First-principles data

optB88-vdW//rev-vdW-DF2 gives SiH2Cl2* → SiHCl2* + H* on CoSi(100) (Co/Si-terminated) with 3.2 nm⁻² of preadsorbed N,N'-dimethylacetamidinate (1.56 nm² cell, Me-amd: N,N'-dimethylacetamidinate) (remark: not checked against measurements; it may split as it lands; the layer rearranges into a lower form than its reference; the layer has a lower arrangement that the search missed) a reaction energy (each species adsorbed separately) of -0.41 eV.

optB88-vdW//rev-vdW-DF2 predicts that HCOOH* dissociation into HCO* and OH* on Ru(0001) with 2.9 preadsorbed PF3 per nm² (cell cross-section 1.02 nm^2) (remark: not checked against measurements) has a reaction energy (each species adsorbed separately) of -0.33 eV.

optB88-vdW//rev-vdW-DF2 gives the surface reaction CH3OH_ads → CH3_ads + OH_ads on Ni2Al3(10-11), Al termination (remark: not checked against measurements) a reaction energy (each species adsorbed separately) of -2.35 eV.

ωB97M-V//r2SCAN+rVV10 gives the reaction SiCl3* + H* → SiCl2* + HCl(g) (elimination from an adsorbed fragment; the group's Cl leaves with the other site's H, and its Si atom bonds to that site) at the two atoms of one dimer (Ge-SiCl3 and Ge-H) on otherwise H-terminated Ge(001)-(2×1) (periodic surface cell, 2.56 nm²) (remark: not checked against measurements) a reaction energy (to the separated products) of 2.36 eV, a reaction energy (to the adsorbed products, before desorption) of 2.09 eV and a desorption energy of the gaseous product of 0.27 eV.

r2SCAN on r2SCAN+rVV10 geometries gives the reaction La-O + HF → La-F + H-O of one molecule with one La-O bond in La2Hf2O7 glass (avg. over 3 typical bond sites) (remark: the same calculation in r2SCAN+rVV10 missed its lab check on reaction energies; a learned potential made the glass; the search is unsure in glasses with a metal; at some sites the attacked bond doesn't fully break) a reaction energy (from the free gas and the empty glass, negative if favourable) of -0.68 eV.

RPBE//r2SCAN+rVV10 predicts that the ligand transfer O* + SOF2 → O-SOF* + F*, which hands F to a top In atom (originally bonded to 5 O) on bare bixbyite-type In2O3(111) (1.78 nm^2 surface supercell) (remark: not checked against measurements; a halogen has also taken the site of a surface O) has a reaction energy (from the separated reactants to the product, at the best site found) of -0.94 eV.

r2SCAN+rVV10//rev-vdW-DF2 predicts that NH3* dissociation to NH2* and H* on the Ir(211) surface at a Cp precoverage of 1.6 nm⁻² (cell cross-section 1.82 nm^2) (remark: not checked against measurements) has a reaction energy (each species adsorbed separately) of -0.78 eV.

r2SCAN+rVV10//rev-vdW-DF2 gives the reaction Rh(CH3)(PF3)2* + H* → Rh(PF3)2* + CH4* on the Rh(100) surface (remark: this method puts whole depositions too far uphill; a bond is so stretched that an adsorbate may be little more than its pieces; a ligand is bound by another atom than usual) a reaction energy (each species adsorbed separately) of 0.03 eV.

r2SCAN+rVV10//rev-vdW-DF2 gives the surface reaction Al(N(CH3)2)(acac)(ads) → Al(acac)(ads) + N(CH3)2(ads) on the Al/Ru termination of RuAl(110) (acac: acetylacetonate) (remark: this method puts whole depositions too far uphill; the slab's lower magnetic state isn't used) a reaction energy (each species adsorbed separately) of 0.62 eV.

rev-vdW-DF2//r2SCAN+rVV10 predicts that the reaction Si-H* + InCl3 → Si-InCl2* + HCl (ligand exchange on a hydrogen-ended surface) on Si(100)-2×1 fully terminated by H–Si–Si–H dimers (slab area 1.18 nm² per cell) (remark: not checked against measurements; other bonds change too) has a reaction energy (from the separated reactants to the separated products) of -0.08 eV, a reaction energy (from the separated reactants to the adsorbed products, before desorption) of -0.45 eV and a desorption energy of the gaseous product of 0.37 eV.

RPBE//rev-vdW-DF2 predicts that the bond scission CH3CH2I(a) → CH3CHI(a) + H(a) on Mo(110) with an ethylbenzene adlayer of 1.7 molecules/nm² (1.75 nm² cell, PhEt: ethylbenzene) (remark: not checked against measurements; an adsorbed state may be short-lived; the search may have missed a lower arrangement of the layer) has a reaction energy (each species adsorbed separately) of 2.11 eV.

RPBE//rev-vdW-DF2 gives the Al(C2H5)2* + CuCl* → Al(C2H5)2Cl* + Cu* reaction on η2-phase CuAl(001) (Al/Cu-terminated, b < c < a) (remark: this method puts whole depositions too far uphill) a reaction energy (each species adsorbed separately) of 0.05 eV.

r2SCAN+rVV10 predicts that the reaction O-H* + O-Al(NMe2)2* → (O)2Al(NMe2)* + HNMe2 (later ligand exchange; following O-H* + Al(NMe2)3 → O-Al(NMe2)2* + HNMe2; the grafted Al is bonded to one O and one OH of the surface) on a-SiO2 at a surface coverage of 4.1 OH/nm² (slab area 1.45 nm² per cell) (remark: not checked against measurements; one patch of a glass that a learned potential made) has a reaction energy (to the separated products, at the best site found) of 0.70 eV.

HSE06-D3(BJ)//r2SCAN+rVV10 gives the reaction O-H* + Ga(NMe2)3 → O-Ga(NMe2)2* + HNMe2 (first ligand exchange) on hydroxyl-covered β-Ga2O3(010) surface bearing 5.8 terminal and 5.8 bridging OH groups nm⁻² (periodic surface cell, 1.37 nm²) (remark: not checked against measurements; other bonds change too) a reaction energy (from the separated reactants to the adsorbed products, before desorption) of -1.71 eV.

PBE0-D3(BJ) on r2SCAN+rVV10 geometries predicts that the reaction Si-Si + H2 → Si-H + H-Si of one molecule with one Si-Si bond in Si52N56H16 model of Si-rich a-SiN:H with 13% hydrogen content (one bond (d = 2.37 Å) picked for its low-lying product, attacked Si with 3 N and 1 Si neighbours, leaving Si with 3 N and 1 Si neighbours at 98°, 98°, 117° to the bond) (remark: the same calculation in r2SCAN+rVV10 missed its lab check on reaction energies; the glass is a bond-switching model) has a reaction energy (from the free gas and the empty glass, negative if favourable) of -0.60 eV.

rev-vdW-DF2 gives the reaction SiBr3CH3* → SiBr2CH3* + Br* on Mo/Si-terminated tetragonal MoSi2(110) (remark: not checked against measurements) a reaction energy (each species adsorbed separately) of -0.47 eV.

r2SCAN+rVV10//rev-vdW-DF2 predicts that AlCl4* → AlCl3* + Cl* on the Al-terminated D0₂₃ ZrAl3(110) surface (remark: this method puts whole depositions too far uphill) has a reaction energy (each species adsorbed separately) of -0.46 eV.

rev-vdW-DF2 predicts that the reaction Hf(cyclo[CCHCHCHCH])CpCl* → HfCpCl* + cyclo[CCHCHCHCH]* on Hf/N-terminated HfN(100) (remark: this method puts whole depositions too far uphill) has a reaction energy (each species adsorbed separately) of 0.80 eV.

HSE06-D3(BJ)//r2SCAN+rVV10 predicts that the etch step (*As)2(*AsH)GaF → the surface without it + GaF(g) (GaF leaving; once the site has reacted with 1 HF) on clean (110) facet of GaAs (supercell cross-section 1.35 nm²) (remark: not checked against measurements) has a reaction energy (to the separated products) of 2.81 eV and a desorption energy of the gaseous product of 1.08 eV.

r2SCAN+rVV10 predicts that the reaction B2H6 → H* + B2H5* (dissociative adsorption) on clean Ta(110) (periodic surface cell, 1.23 nm²) (remark: not checked against measurements) has a reaction energy (from the separated reactants to the product, at the best site found) of -2.49 eV.

r2SCAN+rVV10//rev-vdW-DF2 gives the reaction (Cp)* → CHCHCHCHCH* on Co/Si-terminated CoSi2(110) (remark: not checked against measurements) a reaction energy (each species adsorbed separately) of -0.09 eV.

optB88-vdW//rev-vdW-DF2 gives Al–CH3CH(CH2)CH3 bond cleavage in Al(CH3CH(CH2)CH3)2Cl* giving Al(CH3CH(CH2)CH3)Cl* + CH3CH(CH2)CH3* on the Al termination of NiAl(100) (remark: this method puts whole depositions too far uphill) a reaction energy (each species adsorbed separately) of -0.47 eV.

r2SCAN+rVV10 predicts that the reaction La-O + H2 → La-H + H-O of one molecule with one La-O bond in La2O3 glass (a single bond of length 2.44 Å selected for low TS energy, target La bound to 6 O, departing O bound to 4 La at 90°, 119° and 137° from the bond) (remark: this method missed its lab check on reaction energies; a learned potential made the glass; other bonds change too; the search is unsure in glasses with a metal; the attacked bond doesn't fully break) has a reaction energy (from the free gas and the empty glass, negative if favourable) of -0.22 eV.

r2SCAN+rVV10//rev-vdW-DF2 predicts that decomposition of adsorbed CCHCHCO to adsorbed CHCHC and adsorbed CO on the Pt(111) surface (remark: not checked against measurements) has a reaction energy (each species adsorbed separately) of -0.74 eV.

rev-vdW-DF2 gives SiHCl3* → SiHCl2* + Cl*, Ni/Si-terminated NiSi(111), 1.3 iPr-amd nm⁻² precoverage (1.54 nm² cell, iPr-amd: N,N'-diisopropylacetamidinate) (remark: not checked against measurements) a reaction energy (each species adsorbed separately) of -1.29 eV.

RPBE//rev-vdW-DF2 predicts that Al(acac)(CH3)2(a) → Al(CH3)2(a) + acac(a) on copper (111) (acac: acetylacetonate) (remark: this method puts whole depositions too far uphill) has a reaction energy (each species adsorbed separately) of 1.97 eV.

RPBE//rev-vdW-DF2 gives the reaction CF2CCHC(CF2)OH* → CF2CCHC(CF2)O* + H* on Al/Cu-terminated θ-CuAl2(101) (remark: not checked against measurements) a reaction energy (each species adsorbed separately) of -0.77 eV.

RPBE//r2SCAN+rVV10 gives the etch step (*N)SiF3 + H2O(g) → *NH + SiF3(OH)(g) (H2O breaking the last Si-N back bond; once the site has reacted with 2 HF; the site also has a dative bond to *NH2) on β-Si3N4(10-10) slab capped with 4.5 NH2/nm² and 4.5 NH/nm² (supercell cross-section 1.32 nm²) (remark: not checked against measurements; the by-product is still bonded) a reaction energy (from the separated reactants to the adsorbed products, before desorption) of -0.92 eV and a desorption energy of the gaseous product of 0.21 eV.

rev-vdW-DF2//r2SCAN+rVV10 gives the reaction H* + H* → H2(g) (recombinative desorption) at the two atoms of one dimer (Si-H and Si-H) on 2 × 1 H-covered (001) surface of cubic 3C-SiC (periodic surface cell, 1.52 nm²) (remark: not checked against measurements; other bonds change too) a reaction energy (to the separated products) of 2.83 eV, a reaction energy (to the adsorbed products, before desorption) of 2.80 eV and a desorption energy of the gaseous product of 0.03 eV.

rev-vdW-DF2 gives *Mo(CO)5 → *Mo(CO)4 + *CO on the Si-terminated (110) facet of Mo5Si3 (remark: this method puts whole depositions too far uphill; a ligand is bound by another atom than usual) a reaction energy (each species adsorbed separately) of -0.86 eV.

RPBE//r2SCAN+rVV10 gives the reaction SiH2Cl2(g) + H* → SiH2Cl* + HCl(g) (exchange with a surface group; the molecule's Cl atom bonds to the surface group's H atom, and the rest of the molecule stays on the surface) at a surface In atom on H/InN(0001) (H on 3 of every 4 surface atoms, 1.30 nm² slab cell) (remark: not checked against measurements; other bonds change too) a reaction energy (from the separated reactants to the separated products) of 0.72 eV, a reaction energy (from the separated reactants to the adsorbed products, before desorption) of 0.54 eV and a desorption energy of the gaseous product of 0.18 eV.

r2SCAN+rVV10 predicts that the reaction Si-C + H2S → Si-SH + H-C of one molecule with one Si-C bond in non-crystalline SiOCN with 11 atom % H (represented by Si40O40N18C10H14) (avg. over 3 typical bond sites) (remark: this method missed its lab check on reaction energies; the glass is a bond-switching model; many such bonds gave no path) has a reaction energy (from the free gas and the empty glass, negative if favourable) of 0.69 eV.